Computed values

wurtzite Al0.75Sc0.25N with Ge on 6.25% of the cation sites and compensating vacancies on 2.08% of the cation sites, stress-free, one quasi-random Al32Sc12Ge3N48 cell | DFT (LDA) | static dielectric constant perpendicular to c at fixed strain 9.69 | εzz (static, z ∥ c) at constant strain 12.85
calcium- and titanium-codoped wurtzite AlN, with 16.7% and 16.7% of cation sites occupied, respectively, (0001) layer biaxially strained by +3%, one Al32Ca8Ti8N48 quasirandom cell, no configurational averaging | DFT (PBEsol) (remark: not checked against measurements) | static dielectric constant perpendicular to c at fixed strain 11.53 | εzz (static, z ∥ c) at constant strain 14.52